Simulation summary

Q: What does r2SCAN+rVV10 give for the band of the O-H stretch of weakly hydrogen-bonded OH bonded to Si (2 modes per cell) at the reacting site before the step O-H* + O-HfCl3* → (O)2HfCl2* + HCl (earlier: HfCl4 binds at O-H and loses Cl as HCl) on amorphous SiO2 with 4.1 OH per nm² (1.5 nm² cell) (remark: one small patch, and a learned potential made the glass)?
A: The mean length of the stretching bonds is 0.965 Å, the Cartesian force constant between the bond's two atoms (along the bond) is 47.8 eV/Å² and the hydrogen-bond length from H to Cl is 2.49 Å.

Task: estimate the DFT-PBEsol result for the band of the Si-H stretch of SiH bonded to three Si (3 modes per cell) at the reacting site before the step N-H* + HfCl4 → N-HfCl3* + HCl on Si(100)-(2×1) with 0.5 ML NH₂ and 0.5 ML H (one of each on every dimer, NH₂ all on one side of the row) (computational cell 1.2 nm² in area).
Answer: mean length of the stretching bonds 1.512 Å